DFT results

Calculations on an isolated sheet of W2MoReSe4S4 with DFT (PBE) yield an electron work function of 3.81 eV.

With WC, we obtain for Zn_Al (site 2 of 2) in NbAl (space group Cmmm) (5.56% Zn substitution) a D(E) averaged from about 0.4 eV below to about 0.4 eV above E_F of 0.541 states/eV per atom.